Calculated properties

We ran RPBE on the point defect Mo_Nb in body-centered cubic columbium (remark: the same calculation in PBEsol missed its lab check) and found that its triply degenerate eigenvalue of the elastic dipole tensor (> 0 for dilatation of the crystal) is -2.9 eV.